alpha-quartz SiO2 in P3221, interstitial O, charge +1, spin 1/2, about C1 symmetry, nucleus: Si with 4 O at 1.60 to 1.64 Å, 3.92 Å from the atom with the most spin by DFT-HSE06 (remark: the isotropic part lacks core polarization) => eigenvalue of A(²⁹Si) closest to zero -0.01 MHz, ²⁹Si hyperfine parameter A2 (principal values ordered by magnitude) 0.81 MHz, silicon-29 hyperfine interaction along the principal axis of strongest coupling 0.85 MHz
beta-N₄Si₃ in P6₃/m, Mn dopant on a Si site, charge +1, spin 1, about Cs symmetry, nucleus: Si with 4 N at 1.72 to 1.77 Å, 3.11 Å from the atom with the most spin, mean of 2 alike by DFT-HSE06 (remark: the isotropic part lacks core polarization) => eigenvalue of A(²⁹Si) closest to zero -5.14 MHz, ²⁹Si hyperfine parameter A2 (principal values ordered by magnitude) -5.23 MHz, silicon-29 hyperfine interaction along the principal axis of strongest coupling -8.20 MHz
4H-CSi, N dopant on a C site complexed with a missing C atom, 4H polytype, charge 0, spin 1/2, on the hexagonal site of C and the quasi-cubic site of C, about Cs symmetry, nucleus: Si with 2 C at 2.01 Å and 3 Si at 2.37 to 2.63 Å, 2.63 Å from the atom with the most spin by DFT-HSE06 (remark: the isotropic part lacks core polarization) => eigenvalue of A(²⁹Si) closest to zero 70.2 MHz, ²⁹Si hyperfine parameter A2 (principal values ordered by magnitude) 90.6 MHz, silicon-29 hyperfine interaction along the principal axis of strongest coupling 99.8 MHz
diamond cubic Si in Fd-3m, Al substitutional complexed with a Zn substitutional, charge 0, spin 1/2, about Cs symmetry, nucleus: Si with 3 Si at 2.32 to 2.37 Å and 1 Zn at 2.39 Å, with the most spin, mean of 2 alike by DFT-HSE06 (remark: the cell is far too small for this state; the isotropic part lacks core polarization) => eigenvalue of A(²⁹Si) closest to zero -17.6 MHz, ²⁹Si hyperfine parameter A2 (principal values ordered by magnitude) -18.4 MHz, silicon-29 hyperfine interaction along the principal axis of strongest coupling -71.5 MHz
sinoite (N₂OSi₂), C dopant on a N site complexed with a missing N atom, charge +3, spin 1/2, about C1 symmetry, nucleus: Si with 1 O at 1.61 Å, 2 N at 1.71 to 1.72 Å and 1 C at 1.81 Å, 1.81 Å from the atom with the most spin by DFT-HSE06 (remark: the isotropic part lacks core polarization) => eigenvalue of A(²⁹Si) closest to zero 28.2 MHz, ²⁹Si hyperfine parameter A2 (principal values ordered by magnitude) 30.2 MHz, silicon-29 hyperfine interaction along the principal axis of strongest coupling 32.0 MHz